DFT results

crystal; symmetry; method; uncorrected DFT energy gap of the phase isostructural with α-NaFeO2 [eV]
chalcopyrite cadmium germanium phosphide; I-42d; the relaxation of a second structure type (r2SCAN+rVV10); 0.00